First-principles data

Within optB88-vdW//rev-vdW-DF2, the dissociation of adsorbed HCHO into adsorbed CH$_2$ and O on CH$_2$CHCH$_2$-precovered Ir(111) (2.9 CH$_2$CHCH$_2$ per nm²) (1.03 nm² cell) (remark: not checked against measurements) is found to have a ΔE$_{rxn}$ (species adsorbed separately) of -0.26 eV.